Simulation summary

Crystal & Case & Theory & Remark & Result \\
\hline
a-In-Zn-O (cation ratio In:Zn = 1:3) & O atom (bonded to 1 In and 3 Zn at 1.95 to 2.28 Å) (the higher in coupling of 2 such), pristine, quenched model 5 & LAK on r2SCAN geometries & such values missed their lab check; a learned potential made the glass & quadrupole coupling C_Q of ¹⁷O 2.82 MHz \\
a-In-Ga-O (cation ratio In:Ga = 1:2) & O atom (bonded to 1 In and 2 Ga; 3.30 Å from the defect) at an O vacancy (charge 0; the missing O was bonded to 2 In and 1 Ga; nearest metals Ga at 1.6 Å, In at 1.7 Å, In at 2.7 Å, In at 2.9 Å and Ga at 3.4 Å) & HSE06 on r2SCAN geometries & such values missed their lab check; a learned potential made the glass & quadrupole coupling C_Q of ¹⁷O 6.12 MHz \\
a-Ga-Zn-O (cation ratio Ga:Zn = 2:1) & O atom (bonded to 1 Ga and 2 Zn; to 1 Ga and 3 Zn without the defect; 3.05 Å from the defect) at an O vacancy holding one H (charge -1; as H on metal; the missing O was bonded to 2 Ga and 2 Zn; nearest metals Ga at 1.6 Å, Ga at 2.1 Å, Zn at 2.4 Å, Zn at 3.3 Å and Zn at 3.4 Å) & DFT-r2SCAN & such values missed their lab check; a learned potential made the glass; metals trap two of the electrons; includes a lasting rearrangement of the glass & quadrupole coupling C_Q of ¹⁷O 4.08 MHz; field-gradient asymmetry η 0.55 \\
a-In-Ga-O (cation ratio In:Ga = 2:1) & O atom (bonded to 3 In and 1 Ga at 1.85 to 2.57 Å), pristine, quenched model 5 & LAK on r2SCAN geometries & such values missed their lab check; a learned potential made the glass & quadrupole coupling C_Q of ¹⁷O -2.18 MHz \\
amorphous phase of In-Ga-Zn-O with 1:1:4 cation stoichiometry & O atom (bonded to 2 In, 1 Ga and 1 Zn; 3.54 Å from the defect) at an O vacancy with one H 4.2 Å away (charge -1; as H on metal; the missing O was bonded to 1 In and 3 Zn; the metals nearest to the vacant site are Ga at 1.5 Å, In at 1.8 Å, Zn at 2.5 Å, Zn at 2.6 Å and Zn at 3.3 Å) & HSE06 on r2SCAN geometries & such values missed their lab check; a learned potential made the glass; metals trap two of the electrons, and in HSE06 such forms are almost never as stable as charge +1 & quadrupole coupling C_Q of ¹⁷O 2.86 MHz \\
amorphous form of Ga₂O₃ & O atom (bonded to 3 Ga; 3.57 Å from the defect) at interstitial H (charge -1; as H on metal; nearest metals Ga at 1.7 Å, Ga at 1.8 Å, Ga at 2.6 Å, Ga at 2.9 Å and Ga at 3.2 Å) & LAK on r2SCAN geometries & such values missed their lab check; a learned potential made the glass; usually not the lowest form at this charge & quadrupole coupling C_Q of ¹⁷O 4.45 MHz \\
amorphous phase of In-Ga-Zn-O with 1:2:1 cation stoichiometry & O atom (bonded to 1 In, 1 Ga and 2 Zn at 1.88 to 2.48 Å), pristine, quenched model 6 & r2SCAN with semicore states & such values missed their lab check; a learned potential made the glass; the sign means little, as η is near 1 & quadrupole coupling C_Q of ¹⁷O 1.89 MHz \\
amorphous In-Ga oxide (In:Ga = 1:1) & O atom (bonded to 4 Ga at 1.85 to 2.25 Å), defect-free, quenched sample 5 & LAK on r2SCAN geometries & such values missed their lab check; a learned potential made the glass & quadrupole coupling C_Q of ¹⁷O 3.59 MHz \\
a-In-Zn-O (cation ratio In:Zn = 1:5) & O atom (bonded to 2 In and 2 Zn at 2.00 to 2.23 Å), pristine, quenched model 5 & r2SCAN with semicore states & such values missed their lab check; a learned potential made the glass & quadrupole coupling C_Q of ¹⁷O -2.66 MHz \\
amorphous phase of In-Ga-Zn-O with 1:4:1 cation stoichiometry & O atom (bonded to 1 In and 2 Ga; 2.98 Å from the defect) at an O vacancy (charge +2; the missing O was bonded to 2 Ga and 1 Zn; nearest metals Ga at 1.9 Å, Zn at 2.1 Å, Ga at 2.6 Å, Ga at 3.4 Å and Ga at 3.4 Å) & HSE06 on r2SCAN geometries & such values missed their lab check; a learned potential made the glass; includes a lasting rearrangement of the glass & quadrupole coupling C_Q of ¹⁷O 4.98 MHz \\
a-In-Zn-O (cation ratio In:Zn = 5:1) & O atom (bonded to 3 In; 1.64 Å from the defect) at interstitial H (charge -1; as a hydroxyl; nearest metals In at 2.6 Å, In at 2.8 Å, In at 2.8 Å, In at 2.8 Å and In at 2.8 Å) & HSE06 on r2SCAN geometries & such values missed their lab check; a learned potential made the glass; it may ionize in a larger cell; metals trap two of the electrons, and in HSE06 such forms are almost never as stable as charge +1; includes a lasting rearrangement of the glass & quadrupole coupling C_Q of ¹⁷O 3.79 MHz \\
a-Ga-Zn-O (cation ratio Ga:Zn = 1:2) & O atom (bonded to 1 Ga and 3 Zn; 2.55 Å from the defect) at an O vacancy holding one H (charge +1; as H on metal; the missing O was bonded to 2 Ga and 1 Zn; nearest metals Zn at 1.9 Å, Ga at 2.0 Å, Ga at 2.4 Å, Zn at 3.2 Å and Ga at 3.3 Å) & LAK on r2SCAN geometries & such values missed their lab check; a learned potential made the glass & quadrupole coupling C_Q of ¹⁷O 3.32 MHz \\
a-In-Zn-O (cation ratio In:Zn = 1:1) & O atom (bonded to 2 In and 2 Zn at 1.91 to 2.42 Å), pristine, quenched model 7 & LAK on r2SCAN geometries & such values missed their lab check; a learned potential made the glass & quadrupole coupling C_Q of ¹⁷O 2.47 MHz \\
amorphous In-Ga-Zn oxide (In:Ga:Zn = 5:1:6) & O atom (bonded to 2 In and 2 Zn at 1.99 to 2.20 Å), defect-free, quenched sample 7 & r2SCAN with semicore states & such values missed their lab check; a learned potential made the glass & quadrupole coupling C_Q of ¹⁷O 2.15 MHz \\
a-In-Ga-O (cation ratio In:Ga = 3:1) & O atom (bonded to 2 In and 1 Ga; 3.52 Å from the defect) at interstitial H (charge -1; as H on metal; nearest metals Ga at 1.6 Å, In at 2.4 Å, In at 3.1 Å, In at 3.3 Å and Ga at 3.6 Å) & DFT-r2SCAN & such values missed their lab check; a learned potential made the glass; usually not the lowest form at this charge; includes a lasting rearrangement of the glass; the sign means little, as η is near 1 & quadrupole coupling C_Q of ¹⁷O -4.34 MHz; field-gradient asymmetry η 0.92 \\
amorphous phase of In-Ga-Zn-O with 3:2:1 cation stoichiometry & O atom (bonded to 2 In, 1 Ga and 1 Zn at 1.98 to 2.11 Å), pristine, quenched model 8 & r2SCAN with semicore states & such values missed their lab check; a learned potential made the glass & quadrupole coupling C_Q of ¹⁷O 4.29 MHz \\